Simulation summary

At the hybrid DFT (HSE06) level, Cs2ZnRu(CN)6 in Fm-3m shows a calculated band gap of 5.80 eV. At the DFT (r2SCAN) level, HfV2H4 (hafnium vanadium hydride) in No. 88 shows a stiffness coefficient c11 of 271 GPa, a stiffness coefficient c12 of 135 GPa, a stiffness coefficient c13 of 140 GPa, a stiffness coefficient c33 of 258 GPa, a stiffness coefficient c44 of 81.8 GPa and a stiffness coefficient c66 of 87.8 GPa. At the DFT (r2SCAN) level, ZnB2S4O16 in No. 14 shows an electron effective mass m_n* (density of states) of 0.75 m_e, a conduction-band effective DOS at 300 K of 1.6e+19 cm⁻³, an energy separation between the two lowest conduction bands of 0.92 eV, a hole effective mass m_h* of 11 m_e, a m_h* (DOS) of 10 m_e and an effective density of states in the valence band at 300 K of 8.3e+20 cm⁻³. At the r2SCAN+rVV10 level, KZnAsCl6 in P312 shows an atomic volume of 26.8 A^3/atom. At the r2SCAN+rVV10 level, TlCa2BiCl8 (thallium calcium bismuth chloride) in No. 10 shows a conduction-band effective mass along the [10−1] axis of 0.39 m_e and a conduction-band effective mass along the [101] axis of 4.8 m_e. According to r2SCAN+rVV10, ZnIn2Te2Se2 in P1 has an energy offset between the first and second valence bands of 0.13 eV. At the DFT (r2SCAN) level, Y2MgGa3 intermetallic in No. 69 shows an average Bader volume of Y of 17.6 Å³, an average Bader volume of Mg of 7.8 Å³ and an average Bader volume of Ga of 28.1 Å³. According to DFT (r2SCAN), Ba2Pt2Au in Immm has a CIELAB lightness L* of 71, a CIE 1976 a* coordinate of 3, a b* coordinate in CIELAB colour space of 3 and a chroma (C*_ab) of 4. At the r2SCAN shifted to the HSE06 gap level, ZrHfSrBaO6 in No. 4 shows a b-axis refractive index at 589 nm of 2.03, a n_c(589 nm) of 2.03 and a real part of the refractive index for E ∥ a at 589 nm of 2.04. According to DFT (r2SCAN), Ti3Pt4In intermetallic in No. 51 has an E_f of -0.85 eV/atom. According to DFT (r2SCAN), Ca8PtZn2 intermetallic in No. 12 has an ε′(633 nm) of -7.1 and an ε_2 at 633 nm of 8.8. According to r2SCAN shifted to the HSE06 gap, Sr2AgFe2N3 (strontium silver iron nitride) in No. 15 has a long-wavelength limit of the optical refractive index n_∞ of 2.99, an electronic dielectric constant of 8.93, a n at 589 nm of 3.51, a double refraction at long wavelengths of 0.314, a Δn(589 nm) of 1.080 and a direct absorption onset at α = 1 μm⁻¹ of 1.52 eV. According to DFT (r2SCAN), PuNa2Se2S in No. 12 has a site-projected magnetic moment of Pu of 4.12 Bohr magnetons, a site-projected magnetic moment of Se of -0.12 Bohr magnetons and a site-projected magnetic moment of S of -0.08 Bohr magnetons. At the GW (G₀W₀@r2SCAN) level, TiNb2O7 (titanium niobium oxide) in No. 8 shows a calculated band gap of 2.84 eV. At the DFT (r2SCAN) level, BaPt2Ga intermetallic in No. 59 shows an E_f of -0.87 eV/atom. According to DFT (r2SCAN), Y2Pt4Al3Sn intermetallic in No. 115 has a DOS at the Fermi level of 0.43 per eV per atom. At the r2SCAN+rVV10 level, BaNaSbSe3 in No. 14 shows an electron effective mass m* of 0.47 m_e. According to r2SCAN+rVV10, Ba2NiBiN in P4/mmm has a reflectance at 450 nm of 38 %, a reflectance at 550 nm of 39 %, a reflectance at 633 nm of 44 % and a reflectance at 650 nm of 44 %. According to DFT (r2SCAN), AgNb3Se6 (silver niobium selenide) in No. 193 has an average Bader volume of Ag of 19.3 Å³, an average Bader volume of Nb of 14.2 Å³ and an average Bader volume of Se of 27.3 Å³. At the r2SCAN+U level, MnSn2F6 in C2/c shows a magnetic moment per atom of 0.56 μB/atom. According to DFT (r2SCAN), MoMnB2 in Amm2 has a stiffness coefficient c44 of 190 GPa, a stiffness coefficient c55 of 196 GPa and a stiffness coefficient c66 of 220 GPa. According to r2SCAN+rVV10, BiZr2Se6 (bismuth zirconium selenide) in No. 12 has a shear modulus G of 12.9 GPa, a Young's modulus E of 34.5 GPa, a Poisson's coefficient ν of 0.34, a theoretical density of 5.94 g/cm³, a bulk modulus B of 31.9 GPa and an elastic anisotropy (universal index) of 8.9. According to DFT (r2SCAN), ordered Hf0.5Ti0.5Zn3 in No. 123 has a resistivity–mean free path product along the worst axis of 18.6 ×10⁻¹⁶ Ω m². According to DFT (r2SCAN), Sc3Co2RuSn3 intermetallic in No. 189 has a Sc-3d N(E_F) per eV per Sc atom of 0.51, a Co-3d N(E_F) per eV per Co atom of 0.77, a Ru-4d N(E_F) per eV per Ru atom of 0.65, a Sn-5s N(E_F) per eV per Sn atom of 0.012 and a Sn-5p N(E_F) per eV per Sn atom of 0.30.